| Crystal | System | Method | Remark | Result |
|---|---|---|---|---|
| amorphous oxide of In and Ga in the atomic ratio 1:2 | Ga atom (bonded to 5 O; 3.67 Å from the defect) at an O vacancy holding one H (charge -1; as H on metal; the missing O was bonded to 1 In and 2 Ga; nearest metals Ga at 1.7 Å, Ga at 1.9 Å, In at 2.2 Å, In at 3.2 Å and Ga at 3.5 Å) | LAK on r2SCAN geometries | such values missed their lab check; a learned potential made the glass; the structure isn't a minimum in HSE06; metals trap two of the electrons, and in HSE06 such forms are almost never as stable as charge +1 | ⁷¹Ga C_Q -24.5 MHz |
| amorphous oxide of Ga and Zn in the atomic ratio 2:1 | Ga atom (bonded to 4 O; 2.91 Å from the defect) at interstitial H (charge -1; as H on metal; nearest metals Ga at 1.6 Å, Zn at 1.8 Å, Ga at 2.9 Å, Ga at 3.2 Å and Zn at 3.2 Å) | r²SCAN | such values missed their lab check; a learned potential made the glass; usually not the lowest form at this charge | ⁷¹Ga C_Q -14.9 MHz; quadrupolar asymmetry parameter η$_{Q}$ 0.67 |
| am-Ga$_{2}$O$_{3}$ | Ga atom (neighbours O at 1.87, 1.93, 1.97 and 1.99 Å; H at 1.63 Å; nearest metal Ga at 3.02 Å; 1.63 Å from the defect) at interstitial H (charge -1; as H on metal; nearest metals Ga at 1.6 Å, Ga at 1.8 Å, Ga at 2.8 Å, Ga at 2.9 Å and Ga at 3.0 Å) | LAK on r2SCAN geometries | such values missed their lab check; a learned potential made the glass; usually not the lowest form at this charge | ⁷¹Ga C_Q 29.1 MHz; quadrupolar asymmetry parameter η$_{Q}$ 0.72 |
| amorphous oxide of In and Ga in the atomic ratio 1:1 | Ga atom (bonded to 4 O; 2.43 Å from the defect) at interstitial H (charge +1; as a hydroxyl; nearest metals Ga at 2.4 Å, Ga at 2.5 Å, Ga at 2.5 Å, Ga at 2.6 Å and In at 3.2 Å) | LAK on r2SCAN geometries | such values missed their lab check; a learned potential made the glass | ⁷¹Ga C_Q 27.8 MHz |
| amorphous oxide of In and Ga in the atomic ratio 1:5 | Ga atom (bonded to 5 O; 3.46 Å from the defect) at interstitial H (charge -1; as H on metal; nearest metals Ga at 1.5 Å, Ga at 2.7 Å, Ga at 2.8 Å, Ga at 2.9 Å and Ga at 3.1 Å) | r²SCAN | such values missed their lab check; a learned potential made the glass; usually not the lowest form at this charge | ⁷¹Ga C_Q -18.5 MHz; quadrupolar asymmetry parameter η$_{Q}$ 0.76 |
| amorphous InGaZnO_x (In/Ga/Zn molar ratio 1/3/2) | Ga atom (bonded to 4 O; 2.78 Å from the defect) at interstitial H (charge +1; as a hydroxyl; nearest metals Zn at 2.3 Å, In at 2.6 Å, Ga at 2.8 Å, Zn at 2.9 Å and Ga at 2.9 Å) | r²SCAN | such values missed their lab check; a learned potential made the glass; includes a lasting rearrangement of the glass | ⁷¹Ga C_Q 12.6 MHz; quadrupolar asymmetry parameter η$_{Q}$ 0.56 |
| amorphous oxide of Ga and Zn in the atomic ratio 5:1 | Ga atom (bonded to 5 O at 1.82 to 2.06 Å), quenched sample no. 8, free of defects | LAK on r2SCAN geometries | such values missed their lab check; a learned potential made the glass | ⁷¹Ga C_Q 14.7 MHz |
| amorphous In-Ga oxide (In:Ga = 3:1) | Ga atom (bonded to 4 O; 2.01 Å from the defect) at an O vacancy (charge +2; the missing O was bonded to 2 In and 2 Ga; nearest metals Ga at 2.0 Å, Ga at 2.1 Å, In at 2.6 Å, In at 2.7 Å and In at 3.6 Å) | LAK on r2SCAN geometries | such values missed their lab check; a learned potential made the glass; the sign means little, as η is near 1 | ⁷¹Ga C_Q 16.5 MHz |
| amorphous InGaZnO_x (In/Ga/Zn molar ratio 1/4/1) | Ga atom (bonded to 4 O; 3.29 Å from the defect) at an O vacancy (charge +2; the missing O was bonded to 3 Ga; nearest metals Ga at 2.4 Å, Ga at 2.7 Å, Ga at 2.9 Å, Ga at 3.3 Å and Ga at 3.5 Å) | LAK on r2SCAN geometries | such values missed their lab check; a learned potential made the glass | ⁷¹Ga C_Q 23.5 MHz |
| amorphous oxide of Ga and Zn in the atomic ratio 1:1 | Ga atom (bonded to 4 O; 3.20 Å from the defect) at an O vacancy holding two H (charge +2; as one H on metal and a hydroxyl; the missing O was bonded to 2 Ga and 1 Zn; nearest metals Zn at 1.7 Å, Ga at 1.8 Å, Ga at 3.0 Å, Ga at 3.1 Å and Ga at 3.6 Å) | HSE06 on r2SCAN geometries | such values missed their lab check; a learned potential made the glass; includes a lasting rearrangement of the glass | ⁷¹Ga C_Q -9.7 MHz |
| amorphous InGaZnO_x (In/Ga/Zn molar ratio 3/2/1) | Ga atom (bonded to 5 O; to 4 O without the defect; 2.32 Å from the defect) at an O vacancy with one H 6.8 Å away (charge +1; as H on metal; the missing O was bonded to 2 In, 1 Ga and 1 Zn; the metals nearest to the vacant site are Zn at 1.9 Å, In at 1.9 Å, Ga at 2.3 Å, In at 2.5 Å and In at 3.4 Å) | LAK on r2SCAN geometries | such values missed their lab check; a learned potential made the glass; includes a lasting rearrangement of the glass | ⁷¹Ga C_Q -24.5 MHz |
| amorphous InGaZnO_x (In/Ga/Zn molar ratio 2/3/1) | Ga atom (bonded to 5 O; 3.02 Å from the defect) at interstitial H (charge -1; as H on metal; nearest metals Ga at 1.7 Å, In at 1.9 Å, Ga at 2.8 Å, Ga at 3.0 Å and Ga at 3.0 Å) | HSE06 on r2SCAN geometries | such values missed their lab check; a learned potential made the glass; usually not the lowest form at this charge | ⁷¹Ga C_Q -17.2 MHz |
| amorphous InGaZnO_x (In/Ga/Zn molar ratio 1/1/4) | Ga atom (bonded to 4 O; 3.97 Å from the defect) (the lower in coupling of 2 such) at an O vacancy with one H 4.2 Å away (charge -1; as H on metal; the missing O was bonded to 4 Zn; the metals nearest to the vacant site are Zn at 1.5 Å, Zn at 1.7 Å, In at 2.1 Å, Zn at 2.7 Å and Zn at 3.3 Å) | HSE06 on r2SCAN geometries | such values missed their lab check; a learned potential made the glass; it may ionize in a larger cell; metals trap two of the electrons, and in HSE06 such forms are almost never as stable as charge +1 | ⁷¹Ga C_Q 9.5 MHz |
| amorphous InGaZnO_x (In/Ga/Zn molar ratio 1/2/1) | Ga atom (bonded to 4 O; 3.34 Å from the defect) at interstitial H (charge -1; as H on metal; nearest metals Ga at 1.6 Å, Zn at 2.1 Å, In at 2.8 Å, Zn at 3.0 Å and Zn at 3.2 Å) | r²SCAN | such values missed their lab check; a learned potential made the glass; usually not the lowest form at this charge | ⁷¹Ga C_Q 10.8 MHz; quadrupolar asymmetry parameter η$_{Q}$ 0.64 |
| amorphous Ga-Zn oxide (Ga:Zn = 1:2) | Ga atom (bonded to 4 O; 3.91 Å from the defect) at interstitial H (charge -1; as a hydroxyl; nearest metals Ga at 2.4 Å, Ga at 2.5 Å, Zn at 2.8 Å, Ga at 2.8 Å and Zn at 3.3 Å) | LAK on r2SCAN geometries | such values missed their lab check; a learned potential made the glass; it may ionize in a larger cell; metals trap two of the electrons, and in HSE06 such forms are almost never as stable as charge +1; includes a lasting rearrangement of the glass | ⁷¹Ga C_Q 11.1 MHz |
| amorphous InGaZnO_x (In/Ga/Zn molar ratio 2/1/2) | Ga atom (bonded to 4 O at 1.82 to 1.86 Å) (the lower in coupling of 2 such), quenched sample no. 5, free of defects | LAK on r2SCAN geometries | such values missed their lab check; a learned potential made the glass | ⁷¹Ga C_Q -6.0 MHz |
| amorphous oxide of In and Ga in the atomic ratio 2:1 | Ga atom (bonded to 5 O; 2.27 Å from the defect) at interstitial H (charge -1; as a hydroxyl; nearest metals Ga at 2.3 Å, Ga at 2.4 Å, In at 2.6 Å, In at 2.8 Å and Ga at 3.0 Å) | r²SCAN | such values missed their lab check; a learned potential made the glass; it may ionize in a larger cell; metals trap two of the electrons, and in HSE06 such forms are almost never as stable as charge +1; includes a lasting rearrangement of the glass | ⁷¹Ga C_Q 15.8 MHz; quadrupolar asymmetry parameter η$_{Q}$ 0.66 |
| a-InGaZnO$_{4}$ obtained at a quenching rate of 3 K ps⁻¹ | Ga atom (neighbours O at 1.87, 1.91, 1.92 and 1.99 Å; H at 1.80 Å; nearest metal Zn at 2.84 Å; 1.8 Å from the defect) at interstitial H (charge -1; as H on metal; nearest metals Ga at 1.8 Å, In at 1.9 Å, Ga at 2.6 Å, In at 2.8 Å and Zn at 3.5 Å) | LAK on r2SCAN geometries | such values missed their lab check; a learned potential made the glass; usually not the lowest form at this charge; includes a lasting rearrangement of the glass | ⁷¹Ga C_Q 12.0 MHz; quadrupolar asymmetry parameter η$_{Q}$ 0.72 |
| amorphous InGaZnO_x (In/Ga/Zn molar ratio 2/1/3) | Ga atom (bonded to 5 O; 3.15 Å from the defect) at an O vacancy with two H 3.6 and 3.9 Å away (charge +2; as one H on metal and a hydroxyl; the missing O was bonded to 1 In and 3 Zn; the metals nearest to the vacant site are Zn at 1.7 Å, Zn at 2.2 Å, Zn at 2.2 Å, In at 2.5 Å and Zn at 3.0 Å) | r²SCAN | such values missed their lab check; a learned potential made the glass | ⁷¹Ga C_Q 7.6 MHz; quadrupolar asymmetry parameter η$_{Q}$ 0.32 |